Simulation summary

Compound	Space group	Theory	Remark	Result
MnSn2	Fddd	r²SCAN	-	single-crystal elastic constant C44 36.3 GPa; single-crystal elastic constant C55 49.3 GPa; single-crystal elastic constant C66 38.9 GPa
PtRh2Ti3	Cmmm	r²SCAN	-	single-crystal elastic constant C44 71.2 GPa; single-crystal elastic constant C55 74.7 GPa; single-crystal elastic constant C66 109 GPa
GeNb3P6O24	R3	r²SCAN	-	single-crystal elastic constant C15 -1.9 GPa
GaIr2Y4	R-3m	r²SCAN	-	single-crystal elastic constant C11 128 GPa; single-crystal elastic constant C12 85.1 GPa; single-crystal elastic constant C13 74.7 GPa; single-crystal elastic constant C33 130 GPa; single-crystal elastic constant C44 46.4 GPa; single-crystal elastic constant C14 6.3 GPa
C6H8FeN8O2S2	C2/c	r2SCAN+rVV10	-	single-crystal elastic constant C44 8.9 GPa; single-crystal elastic constant C55 11.7 GPa; single-crystal elastic constant C66 16.5 GPa; single-crystal elastic constant C15 3.0 GPa; single-crystal elastic constant C25 -0.4 GPa; single-crystal elastic constant C35 3.5 GPa
cotunnite-type BaI2	-	r2SCAN+rVV10	-	single-crystal elastic constant C44 7.8 GPa; single-crystal elastic constant C55 9.2 GPa; single-crystal elastic constant C66 16.6 GPa
Sc2AsSe	R-3m	r²SCAN	-	single-crystal elastic constant C11 164 GPa; single-crystal elastic constant C12 45.3 GPa; single-crystal elastic constant C13 56.9 GPa; single-crystal elastic constant C33 145 GPa; single-crystal elastic constant C44 70.9 GPa; single-crystal elastic constant C14 18.0 GPa
Ge5Se6	C2/m	r²SCAN	-	single-crystal elastic constant C11 78.1 GPa; single-crystal elastic constant C12 20.6 GPa; single-crystal elastic constant C13 28.4 GPa; single-crystal elastic constant C22 63.6 GPa; single-crystal elastic constant C23 22.0 GPa; single-crystal elastic constant C33 68.8 GPa
V6MgO15	P1	r2SCAN+U	-	single-crystal elastic constant C11 250 GPa; single-crystal elastic constant C12 69.3 GPa; single-crystal elastic constant C13 64.3 GPa; single-crystal elastic constant C22 124 GPa; single-crystal elastic constant C23 48.5 GPa; single-crystal elastic constant C33 154 GPa
Mn3O(SeO3)3	C2/m	r2SCAN+U	-	single-crystal elastic constant C11 49.9 GPa; single-crystal elastic constant C12 32.4 GPa; single-crystal elastic constant C13 20.7 GPa; single-crystal elastic constant C22 118 GPa; single-crystal elastic constant C23 47.7 GPa; single-crystal elastic constant C33 82.8 GPa
K2CaV2O7	P-1	r²SCAN	-	single-crystal elastic constant C24 3.3 GPa; single-crystal elastic constant C25 0.5 GPa; single-crystal elastic constant C26 -14.6 GPa; single-crystal elastic constant C34 7.1 GPa; single-crystal elastic constant C35 1.9 GPa; single-crystal elastic constant C36 -1.5 GPa
Sn3GaPt2Ca2	Cm	r²SCAN	-	single-crystal elastic constant C11 99.2 GPa; single-crystal elastic constant C12 46.7 GPa; single-crystal elastic constant C13 32.3 GPa; single-crystal elastic constant C22 147 GPa; single-crystal elastic constant C23 87.1 GPa; single-crystal elastic constant C33 105 GPa
NiCo5	Amm2	r²SCAN	-	single-crystal elastic constant C11 426 GPa; single-crystal elastic constant C12 123 GPa; single-crystal elastic constant C13 136 GPa; single-crystal elastic constant C22 373 GPa; single-crystal elastic constant C23 191 GPa; single-crystal elastic constant C33 343 GPa
Rh5RuY6	Cmmm	r²SCAN	-	single-crystal elastic constant C11 174 GPa; single-crystal elastic constant C12 95.3 GPa; single-crystal elastic constant C13 84.2 GPa; single-crystal elastic constant C22 174 GPa; single-crystal elastic constant C23 84.6 GPa; single-crystal elastic constant C33 185 GPa
Sr2PtAg	P21/m	r²SCAN	-	single-crystal elastic constant C11 65.9 GPa; single-crystal elastic constant C12 35.1 GPa; single-crystal elastic constant C13 25.6 GPa; single-crystal elastic constant C22 71.0 GPa; single-crystal elastic constant C23 35.4 GPa; single-crystal elastic constant C33 61.3 GPa
BaSrMgAsP	Cmc21	r2SCAN+rVV10	-	single-crystal elastic constant C44 21.2 GPa; single-crystal elastic constant C55 34.8 GPa; single-crystal elastic constant C66 27.9 GPa
BaSiO3	C2/c	r²SCAN	-	single-crystal elastic constant C46 -2.7 GPa
Ca2Zn5Ga3	Ibam	r²SCAN	-	single-crystal elastic constant C44 45.3 GPa; single-crystal elastic constant C55 35.6 GPa; single-crystal elastic constant C66 34.3 GPa
Sc3As2Se	Immm	r²SCAN	-	single-crystal elastic constant C44 50.1 GPa; single-crystal elastic constant C55 85.7 GPa; single-crystal elastic constant C66 50.2 GPa
BaBi2Ga2O7	C2	r²SCAN	-	single-crystal elastic constant C46 0.2 GPa
Sn4ZnAg3Sr2	P-4m2	r²SCAN	-	single-crystal elastic constant C11 80.4 GPa; single-crystal elastic constant C12 34.8 GPa; single-crystal elastic constant C13 50.0 GPa; single-crystal elastic constant C33 86.7 GPa; single-crystal elastic constant C66 24.3 GPa
Rh6YSrB4	Pmmm	r²SCAN	-	single-crystal elastic constant C44 113 GPa; single-crystal elastic constant C55 101 GPa; single-crystal elastic constant C66 101 GPa
Ga2PtIrCa	P4/nmm	r²SCAN	-	single-crystal elastic constant C11 161 GPa; single-crystal elastic constant C12 88.2 GPa; single-crystal elastic constant C13 110 GPa; single-crystal elastic constant C33 163 GPa; single-crystal elastic constant C44 29.8 GPa; single-crystal elastic constant C66 40.9 GPa
VMn2Te4	C2/m	r²SCAN	-	single-crystal elastic constant C46 0.2 GPa
GaAg3La2	Pmm2	r²SCAN	-	single-crystal elastic constant C44 26.6 GPa; single-crystal elastic constant C55 18.8 GPa; single-crystal elastic constant C66 22.6 GPa
SnCoLa2O6	P2_1/c	r2SCAN+U	-	single-crystal elastic constant C44 84.3 GPa; single-crystal elastic constant C55 67.0 GPa; single-crystal elastic constant C66 58.7 GPa; single-crystal elastic constant C15 1.2 GPa; single-crystal elastic constant C25 -1.9 GPa; single-crystal elastic constant C35 -0.2 GPa
Ga3NiY2	Cm	r²SCAN	-	single-crystal elastic constant C46 6.6 GPa
Rb3NpO4(OH)2·H2O	P2_1/c	r²SCAN	-	single-crystal elastic constant C11 37.7 GPa; single-crystal elastic constant C12 16.2 GPa; single-crystal elastic constant C13 21.9 GPa; single-crystal elastic constant C22 46.5 GPa; single-crystal elastic constant C23 25.7 GPa; single-crystal elastic constant C33 50.8 GPa
Ni4Co2La3	C2/m	r²SCAN	-	single-crystal elastic constant C11 117 GPa; single-crystal elastic constant C12 63.9 GPa; single-crystal elastic constant C13 66.8 GPa; single-crystal elastic constant C22 155 GPa; single-crystal elastic constant C23 69.4 GPa; single-crystal elastic constant C33 119 GPa
ZnIr4Ti5	P4/mmm	r²SCAN	elastically unstable	single-crystal elastic constant C11 153 GPa; single-crystal elastic constant C12 295 GPa; single-crystal elastic constant C13 171 GPa; single-crystal elastic constant C33 260 GPa; single-crystal elastic constant C44 84.6 GPa; single-crystal elastic constant C66 85.7 GPa
C12H14Cl2N2O8	P-1	r2SCAN+rVV10	-	single-crystal elastic constant C44 4.3 GPa; single-crystal elastic constant C55 11.0 GPa; single-crystal elastic constant C66 7.3 GPa; single-crystal elastic constant C14 -1.1 GPa; single-crystal elastic constant C15 -0.6 GPa; single-crystal elastic constant C16 -2.7 GPa
YRh4Zn3	P4/mmm	r²SCAN	-	single-crystal elastic constant C11 256 GPa; single-crystal elastic constant C12 98.0 GPa; single-crystal elastic constant C13 129 GPa; single-crystal elastic constant C33 228 GPa; single-crystal elastic constant C44 77.2 GPa; single-crystal elastic constant C66 56.7 GPa